1. orthorhombic Ba4 Bi1 I5 (Immm, no. 71), neutral vacant I site (4-fold site), 30-atom cell, from the pure elements: r²SCAN+D3(BJ)-ATM energy of formation 4.14 eV
2. B1 barium oxide, Gd on the Ba site, 1 in 16: PBEsol unit cell dimension a 5.439 Å, average of the 6 shortest interatomic distances from the doping site 2.398 Å, relative change in mean atomic volume -2.765 %
3. tetragonal Ga1 Nb1 Zr1 (I4/mmm, no. 139), (100) surface, 7.6 Å film: HSE06 (remark: doubtful: it includes the strain energy of another functional's geometry) surface energy 2.24 J m⁻²
4. monoclinic Mg3 S2 Se1 (Cm, no. 8): LDA reciprocal of the direction-averaged inverse hole effective mass 0.624 mₑ